{"formula": "Mg2IrZn6", "sg": "P42/mnm", "xc": "r²SCAN", "CIELAB lightness": 85, "a*": 2, "color parameter b*": 7, "C* value in CIELAB color space": 7}
{"formula": "Sc₂AgAu intermetallic", "sg": "P4/mmm", "xc": "r²SCAN", "CIELAB lightness": 64, "a*": 16, "color parameter b*": 0.00, "C* value in CIELAB color space": 16}
{"formula": "Mg₃Ga₁₃ intermetallic", "sg": "Amm2", "xc": "r²SCAN", "CIELAB lightness": 96, "a*": 0.00, "color parameter b*": 0.00, "C* value in CIELAB color space": 0.00}
{"formula": "VCr₂C (vanadium chromium carbide)", "sg": "Cmcm", "xc": "r²SCAN", "CIELAB lightness": 81, "a*": 0.00, "color parameter b*": 1, "C* value in CIELAB color space": 1}